DFT results

Compound  Space group  Theory  CIELAB lightness L*  CIELAB a*  CIE 1976 b* coordinate  C*_ab
Sc2RuPt3Si4  P-4m2  r²SCAN  77  -2  4  4
Ba3Pt7Au2  R-3m  r²SCAN  79  0.00  5  5
LaAuZn2  F-43m  r²SCAN  84  0.00  21  21
Ca2Ag3Zn  Fmmm  r²SCAN  88  -2  -2  3
YPtCuGe2  I-4m2  r²SCAN  74  3  3  4
RhIr8  I4/mmm  r²SCAN  89  1  -1  1
Hf4RhAl  I422  r²SCAN  79  2  5  5
SrMg11Pd  C2/m  r²SCAN  91  0.00  0.00  1
NdRhSi3  I4mm  r²SCAN  79  1  3  3
AgIrBr6  C2/m  r²SCAN+rVV10  40  -3  -8  8
Hf2RhGa3  Cm  r²SCAN  76  2  3  3
Pa2NpO6  P-3m1  r²SCAN+U  40  4  -4  6